formula  case  theory  remark  result
amorphous SiO2 with 4.1 OH per nm²  reaction OH* + HexSH → C6H13S* + H2O (HexSH = hexanethiol), 1.45 nm² cell  HSE06-D3(BJ)//r²SCAN+rVV10  not checked against measurements; one patch of a glass that a learned potential made; the slab has a lower form  energy of the adsorbed products relative to the separated reactants -0.21 eV; overall energy change of reaction from isolated reactants to isolated products 0.15 eV; reaction energy including product desorption, relative to the separated reactants, with the surface annealed 0.01 eV; desorption energy of the gaseous by-product 0.36 eV
H-terminated Si(111) with one H per top-layer Si atom  etch step (*Si)SiH3 + H(g) → *Si• + SiH4(g) (H• breaking the last Si-Si back bond; once the site has reacted with 2 H2), 1.15 nm² cell  r²SCAN+rVV10  not checked against measurements  ΔEr from isolated reactants to desorbed products -1.75 eV